Simulation summary

## RbK2TlCl4 in No. 10
r2SCAN+rVV10 results
calculated electronic band gap: 4.49 eV

## Li4FeO4 in No. 2
HSE06 results
calculated electronic band gap: 1.81 eV

## K2TlBSe3 in No. 11
r2SCAN+rVV10 results
calculated electronic band gap: 2.44 eV

## CuGa5Te8 in No. 5
r2SCAN+rVV10 results
calculated electronic band gap: 0.39 eV

## Ca(AsF6)(BF4) in Pnma
HSE06 results
calculated electronic band gap: 7.94 eV

## CeAc2NiO6 in No. 12
HSE06 results
calculated electronic band gap: 3.50 eV

## La2MgCu4Zn3 in No. 115
r²SCAN results
calculated electronic band gap: 0.00 eV

## C3H5CdNO2S in No. 19
HSE06 results
calculated electronic band gap: 4.53 eV